Computed values

[MACE-MPA-0 (machine-learned potential)] Ga4B2P4SbAs [C222]: Hill shear modulus = 30.29 GPa, E_VRH = 79.51 GPa, highest phonon frequency at q = 0 for the cell used in the calculation = 481.0 cm-1, mixing enthalpy with respect to I-4m2 Ga2BP2As and I-4m2 Ga2BP2Sb = 16.10 meV/atom, ν_VRH = 0.313, empirical-model Hv = 4.573 GPa
[HSE06@PBE] WMoSSe3 [P21/m], sheet, 2 layers: EA = 3.34 eV
[HSE06] HfZr3In4N8 [I4mm] (remark: doubtful: it includes the strain energy of another functional's geometry): ΔE_f = -0.70 eV/atom
[LDA] ZnInPS [R3m], (11-20) surface plane, 16.0 Å thick layer (remark: doubtful: it includes the strain energy of another functional's geometry): surface energy σ = 0.61 J m-2
[PBEsol] BiSeI [Pnma], (010) surface, 4.2 Å film: surface energy σ = 0.24 J m-2
[PBEsol+SOC] GdSeO3Cl [Pnma], (010) surface plane, 3.5 Å thick layer: ionization potential (IP) = 7.03 eV
[PBEsol] Cd4Zn4S5Te3 [P3m1], Br substituting for S (site 5 of 5), 1 in 15 (remark: doubtful): total spin moment m_s of the cell = 0.326 Bohr magnetons, maximum local spin moment = 0.018 Bohr magnetons
[PBEsol] SrCoRuGe2 [I-4m2], (100) surface plane, 6.2 Å thick layer: work function φ = 3.89 eV
[r2SCAN] Hf2Mn3Ga [R-3m], neutral Hf-on-Mn antisite defect, 24-atom host supercell: density of states within about 0.4 eV of the Fermi energy = 0.792 states/eV per atom
[PBEsol] Mg2Ni3In [P63/mmc], (11-20) surface, 7.6 Å film: computed band-gap energy = 0.00 eV
[LDA] PdAgF4 [C2/c], O substituting for F (2-fold site), 1 in 16 (remark: doubtful: it includes the strain energy of another functional's geometry): ΔE_sub = 1.15 eV
[r²SCAN+D3(BJ)-ATM] CaPtSiGe2 [I4mm], La at the Ca position, dopant: La, 10%: density of states within about 0.4 eV of the Fermi energy = 0.309 states/eV per atom
[HSE06] GeTe [P4/m], Ga at the Ge position (5-fold site), substituted fraction x = 1/16: computed ε(lowest unoccupied) − ε(highest occupied) = 0.000 eV
[PBEsol] xenotime-type DyAsO4, (110) surface plane, 5.0 Å thick layer: average nearest-neighbor distance = 1.794 Å, extent of the slab's atomic coordinates along the surface normal = 4.443 Å
[LDA] SnGeSeTe [R3m], (11-20) surface plane, 10.5 Å thick layer: ionization potential (IP) = 4.94 eV
[r2SCAN] AgInSe2 [Pna2_1], (100) surface plane, 3.7 Å thick layer: surface energy σ = 0.30 J m-2
[PBEsol] Ca4PtAu [P4/mmm], (101) surface plane, 16.2 Å thick layer: work function φ = 2.72 eV
[PBEsol] chalcopyrite CuBS2, As at the Cu position, dopant: As, 10%: a-axis length = 5.027 Å, lattice constant c = 8.906 Å, mean distance between the dopant and its 4 nearest neighbours = 2.436 Å, atomic volume change ΔΩ/Ω_0 = 2.207 %
[PBEsol] HfNbTi2O8 [Pmm2], neutral vacant O site (site 6 of 8), 24-atom supercell, referenced to the pure elements: formation energy E_f = 5.90 eV
[HSE06] Sn3Ge2 [C2], As at the Sn position (site 1 of 6), substituted fraction x = 1/18: density of states within about 0.4 eV of the Fermi energy = 0.134 states/eV per atom
[r²SCAN+D3(BJ)] WVS4 [Pmma]: a-axis length = 12.07 Å, b-axis lattice constant = 3.168 Å, lattice constant c = 5.501 Å, theoretical density = 5.731 g/cm3, average nearest-neighbor distance = 2.358 Å, mean interlayer distance = 6.036 Å
[r²SCAN+D3(BJ)-ATM+SOC] BaYPt2P2 [P-3m1]: density of states within about 0.2 eV of the Fermi energy = 0.240 states/eV per atom
[r2SCAN] KGaS2 [Pna2_1]: ΔE_f = -1.18 eV/atom
[LDA] Hf5Nb3CN7 [Pm], neutral native C interstitial, 32-atom host supercell: density of states within about 0.4 eV of the Fermi energy = 0.325 states/eV per atom